According to CAM-B3LYP, Sc4P2SbAsO16 (Immm) (uniaxial [010] strain of +2.4%) has a calculated band gap of 6.03 eV.

At the HSE06 hybrid DFT level, BaCaMn4Sb4 (Pm) (in the BaCaMn4Bi4 lattice) shows a calculated band gap of 0.00 eV.

According to HSE06 hybrid DFT, CaTa2O6 (calcium metatantalate) (P4/mmm) (in the SrTa2O6 lattice) has a calculated band gap of 3.48 eV. Experiment gives unstrained CaTa2O6 (phase not stated) a band gap of 4.0 eV.

At the r2SCAN meta-GGA level, Ti4CuNi (P4/mmm) (at 2 GPa) shows a calculated band gap of 0.00 eV.

According to HSE06+D3(BJ), C6H8P2O4 (P2_1/c) has a calculated band gap of 3.05 eV.

At the LC-ωPBE level, β-NaC2N3 (in the AgC2N3 lattice) shows a calculated band gap of 10.98 eV.

At the DD-RSH-CAM level, YAgS2 (C2/m) shows a calculated band gap of 3.41 eV.

At the HSE06 hybrid DFT level, Pb4MgS3Se2 (I4mm) shows a calculated band gap of 1.25 eV.

At the r2SCAN meta-GGA level, ZrNbCN (Pmma) shows a calculated band gap of 0.00 eV.

According to LDA (VWN), Fe3Co4Sn (P4/mmm) has a calculated band gap of 0.00 eV.

According to HSEsol, Ag3AlGa2S6 (P31m) (P31m site ordering, fraction of unlike pairs = 33%) has a calculated band gap of 1.82 eV.

At the r²SCANh level, Cd6BeS3Te4 (R3m) shows a calculated band gap of 1.03 eV.

At the AM05 level, Zn8S5Se2Te (P3m1) (ε_biax = +0.75% in the (0001) plane) shows a calculated band gap of 0.24 eV.

According to GGA-PBEsol, K7Ag5Sb4O16 (P2) has a calculated band gap of 1.07 eV.

At the GGA-PBEsol level, Ba5Ga5Sn (P-6m2) (+2.4% biaxial strain in the (0001) plane, other dimensions held) shows a calculated band gap of 0.00 eV.

At the HSE06 hybrid DFT level, La4Au3Pb (Pmm2) shows a calculated band gap of 0.00 eV.

At the GW (G0W0@HSE06) level, PtS2 (platinum disulphide) (P6_3mc) (in the PbS2 lattice) shows a calculated band gap of 1.77 eV. Experiment gives unstrained PtS2 (P-3m1) a band gap of 0.95 eV (layer-type structure).

According to TM, Ga2AlPS3 (Cm) has a calculated band gap of 1.45 eV.

According to GW (G0W0@HSE06), NaNbWO6 (P-42_1m) (ε_biax = -0.5% in the (001) plane) has a calculated band gap of 4.34 eV.

At the CAM-B3LYP level, Cs2CdPb (Cmcm) shows a calculated band gap of 2.81 eV.

At the Hartree-Fock level, CdP2 (Pna21) (at 1 GPa) shows a calculated band gap of 7.58 eV. Experiment gives CdP2 (phase not stated) at ambient pressure a band gap of 2.02 eV.

According to MN12-SX, alpha-CF4 (C2/c) has a calculated band gap of 11.82 eV.

According to OFR2, Fe6AlSn (P4/mmm) has a calculated band gap of 0.00 eV.

At the HSE06 hybrid DFT level, LaMn2Sn2 (I4/mmm) shows a calculated band gap of 0.00 eV.

According to DD-RSH-CAM, C16Co3CrNO14 (P2_1/m) (pressurized to 4 GPa) has a calculated band gap of 4.67 eV.

At the DFT-LDA level, NbSiSe (P4/nmm) (ε_biax = +0.8% in the (001) plane) shows a calculated band gap of 0.00 eV.

At the PBEsol+DMFT level, ScTiCoZn (P4mm) (on the lattice of ScZrCoZn) shows a calculated band gap of 0.00 eV.

At the r2SCAN meta-GGA level, YGe (P6_3/mmc) (initial structure: wurtzite) shows a calculated band gap of 0.00 eV. As measured, YGe (Cmcm) has a band gap of 0 eV (metallic, no gap).

At the LC-ωPBE level, C8H20AsLiO4 (C2/c) shows a calculated band gap of 6.71 eV.

At the HSE06 hybrid DFT level, Pt7Al (Fm-3m) (uniaxial [111] strain of +3%) shows a calculated band gap of 0.00 eV.

According to MVS, Cr2MoZn12 (I4/m) (in the Cr2MoAu12 lattice) has a calculated band gap of 0.00 eV.

At the v2-sregTM level, MgLuPd4In2 (R-3m) shows a calculated band gap of 0.00 eV.